Calculated properties

Calculations on Cr<sub>2</sub>Ir<sub>3</sub>Cu [#123] with DFT-PBEsol yield an energy of formation of -0.11 eV/atom.
With DFT-PBEsol, we obtain for IrCo<sub>4</sub>Ag [#156] an energy of formation of 0.19 eV/atom.
Calculations on InAlS<sub>2</sub> [#122] with r2SCAN+rVV10 yield an energy of formation of -0.92 eV/atom.
With DFT-r2SCAN, we obtain for AgNi2AsO6 [R3] (spins ferromagnetic) an energy of formation of -0.99 eV/atom.
With OFR2, we obtain for TiSn<sub>2</sub>Te<sub>6</sub> [#148] (remark: doubtful: it includes the strain energy of another functional's geometry) an energy of formation of -0.31 eV/atom.
With MACE-MPA-0 (machine-learned potential), we obtain for Mn2AlB2 MAB phase [Cmmm] an energy of formation of -0.51 eV/atom.
Calculations on Ag<sub>2</sub>In [#12] with DFT-PBEsol yield an energy of formation of -0.04 eV/atom.
Calculations on Zr<sub>2</sub>Pt<sub>3</sub>SSe<sub>9</sub> [#8] with r2SCAN+rVV10 (remark: doubtful: it includes the strain energy of another functional's geometry) yield an energy of formation of -0.86 eV/atom.
With DFT-r2SCAN, we obtain for Pt6Zn3Al2Ga [Cmmm] an energy of formation of -0.77 eV/atom.
Calculations on Tl<sub>4</sub>CdHgSi<sub>2</sub>Se<sub>8</sub> [#111] with DFT-HSE06 (remark: doubtful: it includes the strain energy of another functional's geometry) yield an energy of formation of -0.53 eV/atom.
Calculations on PbSi<sub>6</sub>CGe<sub>6</sub> [#8] with WC (remark: doubtful: it includes the strain energy of another functional's geometry) yield an energy of formation of 0.20 eV/atom.
With MACE-MPA-0+D3(BJ) (machine-learned potential), we obtain for Ba<sub>2</sub>ZrTiO<sub>6</sub> [#123] an energy of formation of -3.37 eV/atom.
Calculations on La<sub>4</sub>In<sub>3</sub> [#148] with DFT-PBEsol yield an energy of formation of -0.45 eV/atom.
Calculations on AuSbSn [#166] with DFT (LDA) yield an energy of formation of -0.07 eV/atom.
Calculations on Mo<sub>5</sub>Ru<sub>2</sub> [#12] with DFT-PBEsol yield an energy of formation of 0.21 eV/atom.
Calculations on HfZrCo<sub>2</sub>Cu<sub>2</sub>Zn<sub>2</sub> [#115] with DFT-HSE06 (remark: doubtful: it includes the strain energy of another functional's geometry) yield an energy of formation of -0.25 eV/atom.
With BEEF-vdW, we obtain for HfInSn [#63] (remark: doubtful: it includes the strain energy of another functional's geometry) an energy of formation of -0.12 eV/atom.
With HSE06+D3(BJ), we obtain for Zr<sub>3</sub>Se<sub>2</sub>Te<sub>4</sub> [#164] an energy of formation of -1.21 eV/atom.
With DFT-r2SCAN, we obtain for CdScPdNi [#216] an energy of formation of -0.49 eV/atom.
Calculations on GaSbAl<sub>4</sub>N<sub>2</sub>P<sub>4</sub> [#8] with SCAN+rVV10 (remark: doubtful: it includes the strain energy of another functional's geometry) yield an energy of formation of -0.56 eV/atom.
Calculations on CoMn<sub>2</sub>TiO<sub>6</sub> [#146] with DFT (LDA) (remark: doubtful: it includes the strain energy of another functional's geometry) yield an energy of formation of -2.29 eV/atom.
Calculations on CsTlRuF<sub>6</sub> [#216] with DFT (LDA) (remark: doubtful: it includes the strain energy of another functional's geometry) yield an energy of formation of -2.33 eV/atom.
Calculations on Y<sub>4</sub>RuNi<sub>3</sub> [#139] with SevenNet-l3i5 (machine-learned potential) yield an energy of formation of -0.39 eV/atom.
Calculations on RbLa2TlSe4 [P-6m2] with rMS-RPBEl yield an energy of formation of -1.62 eV/atom.